Computed values

## NiHf4Si in P4/mcc, No. 124
r2SCAN+DMFT at 600 K with a fixed double counting, paramagnetic results
paramagnet's gap by DMFT: 0.0 eV
mass enhancement by DMFT: 1.01
electronic heat capacity coefficient γ by DMFT, per formula unit: 12.1 mJ/(mol K²)
largest instantaneous local moment along one axis by DMFT: 1.02 μB
paramagnet's largest lasting local moment along one axis by DMFT: 0.00 μB